First-principles data

We ran HSE06 on r²SCAN geometries on a Zn atom (bonded to 4 O; 3.55 Å from the defect) at interstitial H (charge +1; as a hydroxyl; nearest metals Zn at 2.4 Å, Zn at 2.5 Å, Zn at 2.6 Å, In at 2.7 Å and Zn at 2.9 Å) in amorphous InGaZnO4 (remark: such values missed their lab check; a learned potential made the glass; includes a lasting rearrangement of the glass) and found that its C_Q(⁶⁷Zn) is -11.1 MHz.